Calculated properties

[HSEsol] Mg2La2Pd intermetallic (I4/mmm, #139), +3% biaxial (001) strain at constant perpendicular cell length: energy relative to the unstrained cell = 15.10 meV/atom, mean in-plane stress, positive in tension = 2.844 GPa
[WC] PdRh2 intermetallic (Immm, #71): density of states within about 0.2 eV of the Fermi level = 1.785 states/eV per atom, mean Fermi velocity = 3.135 10⁵ m/s
[B3LYP] indium tantalum oxide (InTaO4) (F-43m, #216): calculated smallest direct gap = 5.942 eV
[r²SCAN] strontium molybdenum fluoride (SrMoF6) (I4/m, #87), uniaxial ε_[110] = +2%, ε_⊥ = 0 (remark: doubtful: the run may have ended in a false, metastable or unconverged electronic or spin state; without LO-TO splitting): highest zone-center phonon = 630 cm⁻¹
[PET-OMat-S (machine-learned potential)] Al2B6N5P3 (P3m1, #156): lowest optical phonon at the zone centre (negative if imaginary) = 85.34 cm⁻¹
[rVV10] NbN2F4 (P-1): bulk modulus = 17 GPa
[r²SCAN] Au2AgZn intermetallic (P4/mmm, #123), at 4 GPa: lowest optical phonon at the zone centre (negative if imaginary) = 64.36 cm⁻¹
[vdW-DF3-opt2] Hg2Zn4S3Se3 (P3m1): electron effective mass = 0.05 electron masses